Compound, System, Theory, Remark, Result
gaseous Cd(OH), name: hydroxocadmium, G0W0@ωB97X-D3(BJ)//ωB97X-D3(BJ), not checked against measurements, "binding energy of occupied level 7 (counted from the highest, with levels of like energy grouped) 18.4 eV; binding energy of occupied level 8 (counted from the highest, with levels of like energy grouped) 28.6 eV"
gaseous Mo(acac), name: (acetylacetonato)molybdenum, G0W0@ωB97X-D3(BJ)//ωB97X-D3(BJ), not checked against measurements; a ground state's spin is unsure, "binding energy of occupied level 7 (counted from the highest, with levels of like energy grouped) 10.5 eV; binding energy of occupied level 8 (counted from the highest, with levels of like energy grouped) 11.2 eV; binding energy of occupied level 9 (counted from the highest, with levels of like energy grouped) 11.6 eV; binding energy of occupied level 10 (counted from the highest, with levels of like energy grouped) 12.7 eV; binding energy of occupied level 11 (counted from the highest, with levels of like energy grouped) 13.3 eV; binding energy of occupied level 12 (counted from the highest, with levels of like energy grouped) 13.8 eV"
gaseous SeF, name: selenium monofluoride, G0W0@ωB97X-D3(BJ)//ωB97X-D3(BJ), not checked against measurements, "binding energy of occupied level 7 (counted from the highest, with levels of like energy grouped) 16.3 eV; binding energy of occupied level 8 (counted from the highest, with levels of like energy grouped) 16.5 eV; binding energy of occupied level 9 (counted from the highest, with levels of like energy grouped) 22.2 eV; binding energy of occupied level 10 (counted from the highest, with levels of like energy grouped) 23.1 eV; binding energy of occupied level 11 (counted from the highest, with levels of like energy grouped) 37.1 eV"
gaseous BEt3, name: triethylborane, G0W0@ωB97X-D3(BJ)//ωB97X-D3(BJ), -, "binding energy of occupied level 7 (counted from the highest, with levels of like energy grouped) 15.6 eV"
gaseous ZrCl3(OiPr), name: trichloro(isopropoxo)zirconium, G0W0@ωB97X-D3(BJ)//ωB97X-D3(BJ), not checked against measurements, "binding energy of occupied level 7 (counted from the highest, with levels of like energy grouped) 13.6 eV; binding energy of occupied level 8 (counted from the highest, with levels of like energy grouped) 13.8 eV; binding energy of occupied level 9 (counted from the highest, with levels of like energy grouped) 14.3 eV; binding energy of occupied level 10 (counted from the highest, with levels of like energy grouped) 14.5 eV; binding energy of occupied level 11 (counted from the highest, with levels of like energy grouped) 15.6 eV; binding energy of occupied level 12 (counted from the highest, with levels of like energy grouped) 16.2 eV"
gaseous Rh(PF3)3, name: tris(trifluorophosphine)rhodium, G0W0@ωB97X-D3(BJ)//ωB97X-D3(BJ), not checked against measurements, "binding energy of occupied level 7 (counted from the highest, with levels of like energy grouped) 10.9 eV; binding energy of occupied level 8 (counted from the highest, with levels of like energy grouped) 13.0 eV; binding energy of occupied level 9 (counted from the highest, with levels of like energy grouped) 13.2 eV; binding energy of occupied level 10 (counted from the highest, with levels of like energy grouped) 13.6 eV; binding energy of occupied level 11 (counted from the highest, with levels of like energy grouped) 14.3 eV; binding energy of occupied level 12 (counted from the highest, with levels of like energy grouped) 16.0 eV"
gaseous TaOF, name: fluorooxotantalum, G0W0@ωB97X-D3(BJ)//ωB97X-D3(BJ), not checked against measurements; spin-contaminated, "binding energy of occupied level 7 (counted from the highest, with levels of like energy grouped) 28.0 eV; binding energy of occupied level 8 (counted from the highest, with levels of like energy grouped) 36.4 eV"
gaseous HMe-amd, "name: N,N'-dimethylacetamidine", G0W0@ωB97X-D3(BJ)//ωB97X-D3(BJ), -, "binding energy of occupied level 7 (counted from the highest, with levels of like energy grouped) 14.1 eV; binding energy of occupied level 8 (counted from the highest, with levels of like energy grouped) 14.5 eV; binding energy of occupied level 9 (counted from the highest, with levels of like energy grouped) 14.8 eV; binding energy of occupied level 10 (counted from the highest, with levels of like energy grouped) 15.6 eV; binding energy of occupied level 11 (counted from the highest, with levels of like energy grouped) 16.0 eV; binding energy of occupied level 12 (counted from the highest, with levels of like energy grouped) 16.7 eV"
gaseous SiF(NMe2)2, name: bis(dimethylamido)fluorosilicon, G0W0@ωB97X-D3(BJ)//ωB97X-D3(BJ), not checked against measurements, "binding energy of occupied level 7 (counted from the highest, with levels of like energy grouped) 13.6 eV; binding energy of occupied level 8 (counted from the highest, with levels of like energy grouped) 14.0 eV; binding energy of occupied level 9 (counted from the highest, with levels of like energy grouped) 14.6 eV; binding energy of occupied level 10 (counted from the highest, with levels of like energy grouped) 15.0 eV; binding energy of occupied level 11 (counted from the highest, with levels of like energy grouped) 15.2 eV; binding energy of occupied level 12 (counted from the highest, with levels of like energy grouped) 15.5 eV"
gaseous V(SiH3)Cl3, name: trichloro(silyl)vanadium, G0W0@ωB97X-D3(BJ)//ωB97X-D3(BJ), not checked against measurements, "binding energy of occupied level 7 (counted from the highest, with levels of like energy grouped) 12.6 eV; binding energy of occupied level 8 (counted from the highest, with levels of like energy grouped) 12.8 eV; binding energy of occupied level 9 (counted from the highest, with levels of like energy grouped) 12.9 eV; binding energy of occupied level 10 (counted from the highest, with levels of like energy grouped) 13.3 eV; binding energy of occupied level 11 (counted from the highest, with levels of like energy grouped) 13.3 eV; binding energy of occupied level 12 (counted from the highest, with levels of like energy grouped) 13.3 eV"
gaseous IrH, name: iridium monohydride, G0W0@ωB97X-D3(BJ)//ωB97X-D3(BJ), not checked against measurements, "binding energy of occupied level 7 (counted from the highest, with levels of like energy grouped) 12.5 eV"
gaseous BH(iPr)2, name: diisopropylborane, G0W0@ωB97X-D3(BJ)//ωB97X-D3(BJ), -, "binding energy of occupied level 7 (counted from the highest, with levels of like energy grouped) 14.1 eV; binding energy of occupied level 8 (counted from the highest, with levels of like energy grouped) 14.9 eV; binding energy of occupied level 9 (counted from the highest, with levels of like energy grouped) 15.5 eV; binding energy of occupied level 10 (counted from the highest, with levels of like energy grouped) 16.8 eV; binding energy of occupied level 11 (counted from the highest, with levels of like energy grouped) 18.9 eV; binding energy of occupied level 12 (counted from the highest, with levels of like energy grouped) 19.9 eV"
gaseous GeMe3(OPh), name: trimethyl(phenoxy)germane, G0W0@ωB97X-D3(BJ)//ωB97X-D3(BJ), -, "binding energy of occupied level 7 (counted from the highest, with levels of like energy grouped) 12.5 eV; binding energy of occupied level 8 (counted from the highest, with levels of like energy grouped) 13.3 eV; binding energy of occupied level 9 (counted from the highest, with levels of like energy grouped) 14.0 eV; binding energy of occupied level 10 (counted from the highest, with levels of like energy grouped) 14.0 eV; binding energy of occupied level 11 (counted from the highest, with levels of like energy grouped) 14.4 eV; binding energy of occupied level 12 (counted from the highest, with levels of like energy grouped) 14.6 eV"
gaseous nPrCHO, name: butanal, G0W0@ωB97X-D3(BJ)//ωB97X-D3(BJ), -, "binding energy of occupied level 7 (counted from the highest, with levels of like energy grouped) 14.7 eV; binding energy of occupied level 8 (counted from the highest, with levels of like energy grouped) 15.7 eV; binding energy of occupied level 9 (counted from the highest, with levels of like energy grouped) 16.5 eV; binding energy of occupied level 10 (counted from the highest, with levels of like energy grouped) 16.6 eV; binding energy of occupied level 11 (counted from the highest, with levels of like energy grouped) 18.9 eV"
gaseous Ta(NtBu)Br2, name: dibromo(tert-butylimido)tantalum, G0W0@ωB97X-D3(BJ)//ωB97X-D3(BJ), not checked against measurements, "binding energy of occupied level 7 (counted from the highest, with levels of like energy grouped) 12.5 eV; binding energy of occupied level 8 (counted from the highest, with levels of like energy grouped) 12.5 eV; binding energy of occupied level 9 (counted from the highest, with levels of like energy grouped) 12.7 eV; binding energy of occupied level 10 (counted from the highest, with levels of like energy grouped) 13.0 eV; binding energy of occupied level 11 (counted from the highest, with levels of like energy grouped) 13.3 eV; binding energy of occupied level 12 (counted from the highest, with levels of like energy grouped) 14.1 eV"
gaseous Si(NiPr2), name: (diisopropylamido)silicon, G0W0@ωB97X-D3(BJ)//ωB97X-D3(BJ), not checked against measurements, "binding energy of occupied level 7 (counted from the highest, with levels of like energy grouped) 12.4 eV; binding energy of occupied level 8 (counted from the highest, with levels of like energy grouped) 13.0 eV; binding energy of occupied level 9 (counted from the highest, with levels of like energy grouped) 13.8 eV; binding energy of occupied level 10 (counted from the highest, with levels of like energy grouped) 14.1 eV; binding energy of occupied level 11 (counted from the highest, with levels of like energy grouped) 14.3 eV; binding energy of occupied level 12 (counted from the highest, with levels of like energy grouped) 15.1 eV"
gaseous Al(SH)2, name: bis(sulfanyl)aluminium, G0W0@ωB97X-D3(BJ)//ωB97X-D3(BJ), not checked against measurements, "binding energy of occupied level 7 (counted from the highest, with levels of like energy grouped) 13.1 eV; binding energy of occupied level 8 (counted from the highest, with levels of like energy grouped) 13.9 eV; binding energy of occupied level 9 (counted from the highest, with levels of like energy grouped) 15.0 eV; binding energy of occupied level 10 (counted from the highest, with levels of like energy grouped) 22.3 eV; binding energy of occupied level 11 (counted from the highest, with levels of like energy grouped) 22.6 eV"
gaseous SiH2ClI, name: chloroiodosilane, G0W0@ωB97X-D3(BJ)//ωB97X-D3(BJ), -, "binding energy of occupied level 7 (counted from the highest, with levels of like energy grouped) 18.1 eV"
gaseous LaH(OiPr)2, name: hydridodiisopropoxolanthanum, G0W0@ωB97X-D3(BJ)//ωB97X-D3(BJ), not checked against measurements, "binding energy of occupied level 7 (counted from the highest, with levels of like energy grouped) 14.5 eV; binding energy of occupied level 8 (counted from the highest, with levels of like energy grouped) 14.9 eV; binding energy of occupied level 9 (counted from the highest, with levels of like energy grouped) 15.8 eV; binding energy of occupied level 10 (counted from the highest, with levels of like energy grouped) 18.6 eV; binding energy of occupied level 11 (counted from the highest, with levels of like energy grouped) 22.2 eV; binding energy of occupied level 12 (counted from the highest, with levels of like energy grouped) 23.5 eV"
gaseous Si(NsBu2), name: (di-sec-butylamido)silicon, G0W0@ωB97X-D3(BJ)//ωB97X-D3(BJ), not checked against measurements, "binding energy of occupied level 7 (counted from the highest, with levels of like energy grouped) 12.2 eV; binding energy of occupied level 8 (counted from the highest, with levels of like energy grouped) 12.5 eV; binding energy of occupied level 9 (counted from the highest, with levels of like energy grouped) 12.5 eV; binding energy of occupied level 10 (counted from the highest, with levels of like energy grouped) 13.1 eV; binding energy of occupied level 11 (counted from the highest, with levels of like energy grouped) 13.8 eV; binding energy of occupied level 12 (counted from the highest, with levels of like energy grouped) 14.1 eV"
gaseous As(iPr)3, name: triisopropylarsine, G0W0@ωB97X-D3(BJ)//ωB97X-D3(BJ), -, "binding energy of occupied level 7 (counted from the highest, with levels of like energy grouped) 14.2 eV; binding energy of occupied level 8 (counted from the highest, with levels of like energy grouped) 14.8 eV; binding energy of occupied level 9 (counted from the highest, with levels of like energy grouped) 15.3 eV; binding energy of occupied level 10 (counted from the highest, with levels of like energy grouped) 15.7 eV; binding energy of occupied level 11 (counted from the highest, with levels of like energy grouped) 17.0 eV; binding energy of occupied level 12 (counted from the highest, with levels of like energy grouped) 19.1 eV"
gaseous Ru(CO)(PMe3), name: carbonyl(trimethylphosphine)ruthenium, G0W0@ωB97X-D3(BJ)//ωB97X-D3(BJ), not checked against measurements; a ground state's spin is unsure, "binding energy of occupied level 7 (counted from the highest, with levels of like energy grouped) 13.7 eV; binding energy of occupied level 8 (counted from the highest, with levels of like energy grouped) 13.7 eV; binding energy of occupied level 9 (counted from the highest, with levels of like energy grouped) 13.7 eV; binding energy of occupied level 10 (counted from the highest, with levels of like energy grouped) 13.9 eV; binding energy of occupied level 11 (counted from the highest, with levels of like energy grouped) 14.4 eV; binding energy of occupied level 12 (counted from the highest, with levels of like energy grouped) 15.0 eV"
gaseous LuCl3, name: lutetium trichloride, G0W0@ωB97X-D3(BJ)//ωB97X-D3(BJ), not checked against measurements, "binding energy of occupied level 7 (counted from the highest, with levels of like energy grouped) 24.6 eV; binding energy of occupied level 8 (counted from the highest, with levels of like energy grouped) 37.7 eV"
gaseous SeH(SMe), name: hydrido(methanethiolato)selenium, G0W0@ωB97X-D3(BJ)//ωB97X-D3(BJ), -, "binding energy of occupied level 7 (counted from the highest, with levels of like energy grouped) 19.7 eV"